First-principles data

Pb2Ge5SeTe6 [R3m] was studied in DFT-PBEsol, where its cell volume per atom equals 27.4 Å³/atom.